First-principles data

Crystal & Space group & Case & Method & Energy of formation [eV] \\
\hline
LiBaF3 & Pm-3m & neutral Li interstitial, 40-atom cell, from the pure elements & r2SCAN meta-GGA & 3.94 \\